First-principles data

When ordered Al0.75In0.25 (space group Pm-3m, no. 221) is calculated with PBE+SOC, the average volume per atom is 19.2 Å3/atom.

When ordered Mg0.2Zn0.8S (space group R3m, no. 160) (biaxial ε∥ = -3%, (0001) plane) is calculated with DFT (PBEsol), the electron effective mass is 0.19 mₑ.

We ran DFT (PBE) on cubic GaN (+0.75% axial strain in the [111] direction) and found that its E_strained − E_unstrained is 0.670 meV per atom and its axial stress under uniaxial loading (tensile positive) is 2.531 GPa.

When CaMg2PBi (space group P3m1) (+1.2% biaxial strain in the (11-20) plane) is calculated with DFT (PBEsol), the lattice parameter along the a axis is 4.501 angstrom, the c lattice constant is 7.342 angstrom, the crystal density is 4.280 g/cc, the ⟨dNN⟩ is 2.761 angstrom, the minimum first-shell coordination distance d_min of Mg is 2.619 angstrom and the longest Mg bond length in the first coordination shell is 2.824 angstrom.

When Al is calculated with DFT (PBEsol), the DOS within ~0.2 eV of EF is 0.403 states/eV per atom and the mean Fermi speed is 14.19 10⁵ m/s.

We ran GFN1-xTB (tight binding) on W3ReS2Se6 (space group Pm, no. 6) and found that its wavenumber of the lowest-lying optical phonon at the Brillouin zone centre (negative if imaginary) is 20.61 cm-1.

When PdAuAgSn (space group R-3m, no. 166) is calculated with DFT (PBE), the crystal density is 11.94 g/cc, the ⟨dNN⟩ is 2.864 angstrom, the lattice parameter along the a axis is 4.702 angstrom, the c lattice constant is 23.10 angstrom and the average nearest-neighbor distance at the 8-coordinate Sn site is 2.882 angstrom.

We ran r2SCAN meta-GGA on SrSnBi2 (space group I4/mmm, no. 139) and found that its E_form is -0.38 eV per atom.

We ran DFT (PBE) on ZnTiO3 (space group C2/m) (remark: doubtful) and found that its hole effective mass (harmonic mean over directions) is 1.254 mₑ.

We ran optB88-vdW on TaCrN2 (space group Imm2, no. 44) and found that its DOS within ~0.2 eV of EF is 0.581 states/eV per atom and its mean Fermi speed is 2.607 10⁵ m/s.

We ran PBE+D3(BJ) on Cu6InSn (space group P4/mmm, no. 123) (biaxial ε∥ = -1%, (001) plane) and found that its DOS within ~0.2 eV of EF is 0.285 states/eV per atom and its average in-plane stress (tensile positive) is -1.696 GPa.

We ran PET-OMat-S (machine-learned potential) on FeCo3 (space group C2/m, no. 12) and found that its wavenumber of the lowest-lying optical phonon at the Brillouin zone centre (negative if imaginary) is 125.3 cm-1.